Relaxed structures from a DFT study of Bi on As's site at the perfect screw dislocation in GaAs (F-43m)

They can include metastable forms and reference structures, such as a clean host or a free molecule. Learned potentials proposed many of the starting structures, and made any amorphous part.

The defect in the dipole's cell (As287BiGa288), relaxed in r2SCAN:
576
Lattice="21.2493 -19.6576 2.0034 20.655 19.6576 -2.0062 0 0 16.0337" pbc="T T T"
Ga 30.101 10.232 -0.975
As 27.772 9.464 -0.757
Ga 13.84 6.89 -0.674
As 13.847 9.343 -0.744
As 25.464 6.181 -0.563
Ga 16.159 10.178 -0.595
Ga 23.123 10.26 -0.568
As 16.156 12.633 -0.56
Ga 25.43 13.555 -0.594
As 18.511 6.125 -0.503
Ga 20.821 6.965 -0.486
As 20.81 9.42 -0.529
As 23.114 12.716 -0.507
Ga 18.464 13.473 -0.473
Ga 18.54 3.673 -0.359
As 18.441 15.926 -0.325
Ga 20.74 16.779 -0.296
Ga 40.732 0.394 0.025
As 20.664 19.226 -0.031
Ga 5.791 0.48 0.112
Ga 29.998 0.563 0.3
As 25.715 -3.63 0.389
Ga 14.121 -2.953 0.382
As 5.69 2.92 0.385
Ga 35.975 3.604 0.432
Ga 28.026 -2.793 0.473
As 33.668 2.732 0.602
Ga 8.005 3.695 0.621
As 11.852 -3.882 0.692
As 8.012 6.162 0.736
As 30.408 -6.944 0.84
Ga 11.809 -6.297 0.771
Ga 31.284 6.955 0.904
As 10.342 9.402 0.986
As 31.285 9.413 0.98
As 9.458 -6.97 1.117
Ga 10.332 6.941 1.065
Ga 32.714 -6.145 1.2
As 28.938 6.255 1.216
Ga 12.671 10.175 1.211
As 32.699 -3.66 1.294
As 12.727 2.785 1.332
Ga 28.949 3.834 1.294
Ga 26.613 10.277 1.291
As 15.018 6.093 1.376
Ga 24.301 6.998 1.449
As 17.326 9.378 1.426
As 24.294 9.453 1.42
As 26.616 12.738 1.362
Ga 14.983 13.45 1.429
Ga 7.041 -2.769 1.526
Ga 15.03 3.636 1.523
As 21.99 6.156 1.525
Ga 17.332 6.923 1.477
Ga 19.637 10.217 1.476
As 19.626 12.671 1.526
Ga 21.935 13.512 1.522
As 4.741 -3.644 1.584
Ga 35.033 -2.926 1.583
As 26.661 2.909 1.579
As 10.713 -0.569 1.66
As 19.71 2.853 1.682
Ga 22.012 3.701 1.667
As 21.901 15.963 1.68
As 34.889 -0.482 1.902
Ga 12.945 0.37 1.919
Ga 26.605 0.441 1.898
As 17.501 -0.446 2.025
As 24.338 -0.393 1.984
Ga 2.29 0.418 2.01
Ga 19.795 0.406 1.971
Ga 37.216 0.373 2.003
As 6.959 -0.334 2.095
As 20.008 -16.815 2.291
Ga 22.323 -15.99 2.327
As 22.195 -3.689 2.29
Ga 17.566 -2.896 2.276
Ga 24.497 -2.832 2.327
As 15.267 -3.749 2.404
As 37.168 2.813 2.386
Ga 4.538 3.726 2.409
As 22.299 -13.546 2.468
Ga 17.621 -12.749 2.497
Ga 24.602 -12.667 2.516
As 19.904 -6.947 2.469
Ga 15.276 -6.202 2.543
Ga 22.234 -6.144 2.452
As 15.304 -13.587 2.591
As 17.564 -10.285 2.572
As 24.647 -10.203 2.578
Ga 19.836 -9.386 2.641
As 26.922 -6.9 2.61
As 29.273 -3.622 2.613
Ga 10.611 -2.914 2.612
Ga 26.948 -9.359 2.703
As 9.177 3.013 2.723
Ga 32.472 3.635 2.742
Ga 12.958 -9.476 2.758
As 12.966 -7.026 2.773
Ga 29.25 -6.092 2.788
As 32.471 6.1 2.835
Ga 30.028 0.606 2.906
Ga 30.106 10.248 3.037
Ga 9.077 0.607 3.067
As 11.525 6.109 3.138
As 33.922 -7.031 3.2
Ga 8.287 -6.102 3.186
Ga 11.525 3.641 3.232
As 30.125 3.01 3.252
Ga 13.842 6.92 3.338
Ga 27.778 7.01 3.276
As 13.835 9.381 3.268
As 27.779 9.465 3.268
As 8.314 -3.631 3.36
Ga 31.568 -2.91 3.361
As 25.465 6.189 3.448
Ga 16.155 10.191 3.412
Ga 23.12 10.251 3.44
As 16.146 12.647 3.448
Ga 25.427 13.542 3.407
As 18.504 6.113 3.504
Ga 20.815 6.957 3.519
As 20.808 9.412 3.477
As 23.113 12.706 3.498
Ga 18.457 13.484 3.537
As 36.222 -3.753 3.568
Ga 3.547 -2.844 3.65
As 16.217 2.814 3.586
Ga 25.487 3.735 3.566
Ga 38.523 -2.906 3.695
As 23.184 2.892 3.69
Ga 18.528 3.658 3.651
As 18.427 15.939 3.686
Ga 20.729 16.789 3.717
As 38.456 -0.454 3.945
As 27.909 -0.333 3.878
As 3.392 -0.408 3.996
As 20.959 -0.418 4
Ga 16.262 0.377 3.969
Ga 23.237 0.444 3.97
Ga 40.749 0.4 3.999
As 20.638 19.237 3.993
As 13.935 -0.48 4.07
Ga 5.656 0.436 4.076
Ga 33.9 0.37 4.054
As 23.492 -16.797 4.302
Ga 18.826 -16.004 4.326
As 18.728 -3.698 4.305
Ga 21.036 -2.866 4.266
As 31.667 -0.567 4.314
As 25.691 -3.637 4.392
Ga 14.076 -2.924 4.39
Ga 27.994 -2.767 4.447
As 5.713 2.904 4.397
As 18.798 -13.546 4.477
As 25.765 -13.477 4.53
Ga 21.108 -12.702 4.458
As 21.104 -10.241 4.543
Ga 23.422 -9.392 4.538
As 16.446 -7.016 4.534
As 23.413 -6.937 4.48
Ga 18.747 -6.144 4.459
Ga 35.983 3.634 4.455
Ga 14.138 -12.764 4.643
Ga 16.416 -9.473 4.585
Ga 25.731 -6.096 4.566
As 33.679 2.785 4.641
Ga 28.08 -12.657 4.703
As 14.115 -10.312 4.723
As 28.102 -10.204 4.723
As 11.743 -3.662 4.678
Ga 8.001 3.831 4.683
Ga 11.756 -6.147 4.773
As 7.991 6.252 4.761
Ga 30.42 -9.423 4.945
As 30.417 -6.967 4.856
Ga 31.277 6.938 4.906
As 10.35 9.412 5
As 31.273 9.399 4.987
As 9.448 -6.946 5.135
Ga 10.337 6.954 5.073
Ga 32.768 -6.296 5.201
As 28.958 6.161 5.237
As 32.808 -3.881 5.28
Ga 12.673 10.184 5.257
Ga 26.599 10.287 5.297
As 12.721 2.736 5.37
Ga 28.953 3.695 5.353
As 15.013 6.076 5.38
As 17.326 9.376 5.428
As 24.288 9.448 5.429
As 26.599 12.738 5.375
Ga 7.062 -2.813 5.499
Ga 15.028 3.613 5.537
As 21.984 6.158 5.533
Ga 17.329 6.917 5.484
Ga 24.295 6.993 5.459
Ga 19.64 10.216 5.481
As 19.631 12.673 5.528
Ga 14.984 13.447 5.453
Ga 21.943 13.517 5.526
As 4.75 -3.664 5.584
Ga 35.076 -2.955 5.59
As 26.638 2.923 5.588
Ga 9.043 0.554 5.672
As 19.709 2.854 5.687
Ga 22.011 3.705 5.671
As 21.914 15.972 5.679
As 35.141 -0.505 5.931
Ga 19.778 0.405 5.948
Ga 26.741 0.483 5.861
As 6.836 -0.392 6.025
As 17.493 -0.447 5.976
As 24.437 -0.379 5.987
Ga 2.279 0.434 6.049
Ga 37.382 0.377 6.016
Ga 12.85 0.331 6.134
As 20.008 -16.81 6.294
Ga 22.312 -15.966 6.311
As 22.207 -3.679 6.305
Ga 17.552 -2.89 6.278
Ga 24.511 -2.822 6.343
As 22.288 -13.509 6.45
As 15.257 -3.755 6.387
As 37.196 2.812 6.386
Ga 4.532 3.728 6.389
Ga 17.626 -12.73 6.505
Ga 24.599 -12.664 6.527
Ga 19.933 -9.435 6.528
As 19.922 -6.976 6.458
Ga 15.269 -6.209 6.537
Ga 22.235 -6.135 6.461
As 15.313 -13.566 6.611
As 17.616 -10.273 6.559
As 24.593 -10.209 6.556
As 26.902 -6.928 6.61
As 29.224 -3.653 6.589
Ga 12.941 -9.481 6.74
Ga 26.912 -9.386 6.685
As 12.953 -7.026 6.722
As 9.174 2.866 6.655
Ga 29.223 -6.111 6.783
Ga 10.608 -3.014 6.825
Ga 32.432 3.642 6.783
As 32.456 6.106 6.849
As 31.648 -0.591 6.906
Ga 30.092 10.233 7.043
As 10.697 -0.59 7.084
As 11.511 6.101 7.141
Ga 8.265 -6.108 7.208
Ga 31.563 -3.016 7.164
Ga 11.482 3.639 7.207
Ga 27.768 7.017 7.25
As 33.917 -7.021 7.271
As 30.123 2.87 7.336
Ga 13.842 6.89 7.343
As 13.852 9.343 7.272
As 27.766 9.463 7.26
As 8.271 -3.652 7.401
Ga 16.163 10.178 7.421
Ga 23.123 10.261 7.449
Ga 25.43 13.556 7.423
As 18.511 6.127 7.514
As 25.462 6.18 7.454
Ga 20.821 6.966 7.53
As 20.81 9.421 7.488
As 16.157 12.633 7.456
As 23.114 12.717 7.509
Ga 18.465 13.474 7.543
As 36.217 -3.759 7.605
Ga 3.564 -2.833 7.646
As 16.239 2.827 7.603
Ga 25.479 3.726 7.602
Ga 38.515 -2.908 7.719
As 23.174 2.889 7.695
Ga 18.54 3.675 7.658
As 18.441 15.927 7.69
Ga 20.74 16.78 7.719
Ga 33.803 0.328 7.855
Ga 23.227 0.439 7.942
As 38.452 -0.461 8.017
As 3.492 -0.391 7.998
As 20.931 -0.416 7.992
As 27.784 -0.389 7.964
Ga 16.423 0.395 7.973
Ga 40.733 0.4 8.04
As 20.664 19.228 7.983
As 14.185 -0.499 8.058
Ga 5.792 0.481 8.127
As 23.476 -16.772 8.3
Ga 18.839 -15.989 8.336
As 18.717 -3.712 8.299
Ga 21.02 -2.865 8.267
Ga 29.993 0.555 8.316
Ga 18.747 -6.168 8.448
As 25.699 -3.656 8.405
Ga 14.117 -2.949 8.399
As 5.693 2.921 8.4
Ga 35.98 3.608 8.446
As 18.808 -13.537 8.48
As 25.766 -13.473 8.54
Ga 21.12 -12.699 8.463
As 21.112 -10.244 8.506
Ga 23.424 -9.402 8.546
As 16.435 -7.011 8.538
As 23.41 -6.947 8.486
Ga 28.013 -2.81 8.489
Ga 16.438 -9.47 8.574
Ga 25.726 -6.11 8.574
As 33.672 2.733 8.618
Ga 8.008 3.694 8.637
Ga 14.126 -12.746 8.653
Ga 28.074 -12.632 8.745
As 14.115 -10.283 8.721
As 28.081 -10.183 8.733
As 11.849 -3.88 8.71
Ga 11.804 -6.295 8.789
As 8.014 6.16 8.75
Ga 30.415 -9.411 8.95
As 30.406 -6.947 8.857
Ga 31.281 6.954 8.92
As 10.349 9.4 8.997
As 31.276 9.412 8.994
As 9.454 -6.97 9.135
Ga 10.333 6.94 9.081
Ga 32.714 -6.147 9.218
As 28.937 6.252 9.233
Ga 12.676 10.174 9.226
As 32.698 -3.662 9.311
As 12.727 2.786 9.35
Ga 28.947 3.831 9.31
Ga 26.611 10.278 9.309
As 15.018 6.095 9.394
As 17.327 9.379 9.444
As 24.293 9.454 9.437
As 26.615 12.739 9.38
Ga 14.984 13.448 9.445
Ga 7.04 -2.769 9.543
Ga 15.03 3.638 9.541
As 21.99 6.157 9.542
Ga 17.333 6.924 9.494
Ga 24.301 6.998 9.466
Ga 19.639 10.218 9.493
As 19.626 12.672 9.543
Ga 21.935 13.513 9.539
As 4.74 -3.643 9.601
Ga 35.032 -2.927 9.6
As 26.66 2.906 9.595
As 10.712 -0.567 9.677
As 19.71 2.854 9.699
Ga 22.012 3.702 9.684
As 21.9 15.965 9.696
As 34.889 -0.482 9.919
Ga 12.944 0.372 9.936
Ga 26.604 0.438 9.914
As 17.499 -0.439 10.039
As 24.338 -0.396 10
Ga 2.291 0.422 10.012
Ga 19.795 0.408 9.987
Ga 37.216 0.373 10.02
As 6.958 -0.334 10.112
As 20.009 -16.808 10.307
Ga 22.312 -15.957 10.323
As 22.194 -3.69 10.305
Ga 17.561 -2.886 10.285
Ga 24.496 -2.836 10.342
As 15.265 -3.747 10.419
As 37.168 2.813 10.402
Ga 4.539 3.728 10.421
As 22.286 -13.502 10.461
Ga 17.621 -12.741 10.505
Ga 24.597 -12.662 10.535
Ga 19.929 -9.442 10.485
As 19.915 -6.983 10.457
Ga 22.227 -6.143 10.461
As 15.306 -13.585 10.606
As 17.612 -10.283 10.557
As 24.597 -10.203 10.566
As 26.913 -6.904 10.624
Ga 15.272 -6.201 10.553
As 29.267 -3.627 10.628
Ga 10.61 -2.913 10.63
Ga 26.912 -9.36 10.697
As 9.177 3.013 10.74
Ga 12.946 -9.475 10.768
As 12.962 -7.026 10.788
Ga 29.244 -6.097 10.803
Ga 32.472 3.634 10.756
Ga 30.026 0.604 10.922
As 32.471 6.099 10.85
Ga 9.076 0.608 11.085
Ga 30.105 10.248 11.054
As 33.923 -7.032 11.216
Ga 8.286 -6.1 11.204
Ga 11.525 3.642 11.249
As 11.525 6.109 11.155
As 30.125 3.008 11.268
Ga 27.778 7.01 11.292
As 13.836 9.381 11.285
As 27.779 9.465 11.285
As 8.313 -3.63 11.378
Ga 31.565 -2.914 11.376
Ga 13.842 6.92 11.355
Ga 16.155 10.19 11.429
Ga 25.426 13.546 11.424
As 18.504 6.114 11.522
As 25.465 6.189 11.464
Ga 20.815 6.957 11.537
As 20.808 9.413 11.495
Ga 23.12 10.252 11.458
As 16.146 12.646 11.465
As 23.113 12.707 11.515
As 36.222 -3.756 11.584
As 16.217 2.815 11.604
Ga 25.487 3.735 11.582
Ga 18.457 13.483 11.554
Ga 38.522 -2.909 11.711
Ga 3.546 -2.838 11.665
As 23.184 2.891 11.706
Ga 18.528 3.659 11.668
As 18.427 15.937 11.703
Ga 20.728 16.788 11.734
As 27.908 -0.333 11.894
As 38.454 -0.459 11.96
As 3.388 -0.401 12.007
As 20.96 -0.418 12.016
Ga 16.262 0.377 11.986
Ga 23.237 0.443 11.986
Ga 40.748 0.395 12.014
As 20.637 19.236 12.009
As 13.935 -0.48 12.087
Ga 5.654 0.437 12.091
Ga 33.898 0.367 12.07
As 23.492 -16.793 12.289
Ga 18.826 -16.005 12.344
As 18.728 -3.699 12.299
Ga 21.036 -2.866 12.28
As 31.665 -0.57 12.327
Ga 18.745 -6.143 12.437
As 25.691 -3.637 12.409
Ga 14.076 -2.924 12.406
As 5.711 2.905 12.411
As 18.797 -13.546 12.486
As 25.766 -13.475 12.545
Ga 21.107 -12.702 12.473
As 21.104 -10.239 12.471
As 16.446 -7.018 12.54
As 23.413 -6.937 12.489
Ga 27.994 -2.767 12.464
Ga 35.981 3.63 12.471
Ga 16.418 -9.476 12.563
Ga 23.422 -9.393 12.552
Ga 25.731 -6.096 12.584
Ga 14.139 -12.765 12.656
Ga 28.081 -12.655 12.715
As 14.116 -10.313 12.718
As 28.104 -10.203 12.709
As 11.743 -3.661 12.695
As 33.677 2.783 12.657
Ga 7.998 3.833 12.699
Ga 11.755 -6.146 12.789
As 7.991 6.255 12.775
Ga 30.422 -9.422 12.948
As 30.416 -6.967 12.869
Ga 31.279 6.938 12.921
As 10.347 9.414 13.011
As 31.281 9.399 13
Ga 10.337 6.956 13.088
As 9.448 -6.946 13.152
Ga 32.767 -6.299 13.216
As 32.805 -3.885 13.295
As 28.96 6.162 13.253
Ga 12.671 10.184 13.271
Ga 26.601 10.288 13.314
As 12.721 2.736 13.387
Ga 28.955 3.696 13.369
As 15.013 6.076 13.397
As 17.325 9.376 13.447
As 24.29 9.448 13.446
As 26.599 12.739 13.391
Ga 7.061 -2.812 13.517
Ga 17.328 6.917 13.501
Ga 24.295 6.992 13.476
Ga 19.638 10.216 13.499
As 19.63 12.673 13.546
Ga 14.983 13.445 13.469
Ga 21.942 13.517 13.543
As 4.748 -3.659 13.6
Ga 35.073 -2.963 13.605
As 26.64 2.926 13.604
Ga 15.028 3.612 13.556
As 21.985 6.157 13.55
Ga 9.041 0.555 13.69
As 19.709 2.853 13.704
Ga 22.012 3.705 13.687
As 21.913 15.972 13.697
As 35.133 -0.516 13.948
Ga 26.743 0.487 13.877
As 17.496 -0.455 13.99
As 6.833 -0.391 14.042
As 24.438 -0.375 14.004
Ga 19.778 0.404 13.965
Ga 37.374 0.359 14.032
Ga 2.279 0.43 14.067
Ga 12.85 0.33 14.151
As 20.007 -16.818 14.31
Ga 22.323 -15.997 14.306
As 22.21 -3.677 14.321
Ga 17.557 -2.902 14.288
As 22.305 -13.554 14.438
Ga 19.848 -9.37 14.374
As 19.909 -6.931 14.444
As 15.26 -3.758 14.401
Ga 24.515 -2.816 14.359
As 37.176 2.787 14.404
Ga 4.531 3.724 14.405
Ga 17.629 -12.736 14.514
Ga 24.605 -12.666 14.547
As 17.579 -10.275 14.547
As 24.639 -10.206 14.549
Ga 15.272 -6.212 14.547
Ga 22.243 -6.133 14.47
As 15.313 -13.568 14.626
As 26.908 -6.924 14.627
As 29.227 -3.649 14.606
Ga 12.952 -9.482 14.748
Ga 26.946 -9.385 14.681
As 12.956 -7.027 14.735
As 9.171 2.868 14.671
Ga 29.226 -6.107 14.798
Ga 10.609 -3.014 14.842
Ga 32.433 3.644 14.799
As 31.646 -0.589 14.92
As 32.458 6.108 14.866
As 10.696 -0.59 15.101
Ga 8.266 -6.108 15.225
Ga 31.564 -3.014 15.18
Ga 11.48 3.64 15.224
As 11.509 6.102 15.158
As 33.916 -7.021 15.287
Ga 27.77 7.018 15.266
As 8.271 -3.651 15.418
As 30.125 2.876 15.353
As 36.216 -3.761 15.622
As 16.24 2.821 15.62
Ga 25.48 3.727 15.618
Ga 38.515 -2.912 15.737
Ga 3.563 -2.832 15.666
As 23.175 2.889 15.712
Ga 33.801 0.326 15.871
As 38.45 -0.466 16.035
As 3.489 -0.39 16.021
As 20.932 -0.417 16.009
As 27.79 -0.376 15.98
Ga 16.426 0.386 15.99
Ga 23.227 0.44 15.959
As 14.186 -0.503 16.075
As 23.475 -16.779 16.316
As 18.719 -3.715 16.317
Ga 21.023 -2.866 16.285
Ga 18.814 -16.025 16.352
As 18.777 -13.584 16.496
Ga 21.12 -12.888 16.472
Bi 21.113 -10.243 16.525
As 23.445 -6.901 16.505
Ga 18.743 -6.172 16.466
As 25.77 -13.476 16.557
Ga 16.439 -9.464 16.59
Ga 23.603 -9.336 16.571
As 16.433 -7.01 16.555
Ga 25.752 -6.075 16.592
Ga 14.129 -12.747 16.669
As 14.119 -10.283 16.736
Ga 28.077 -12.629 16.762
As 28.088 -10.179 16.75
Ga 30.418 -9.41 16.966
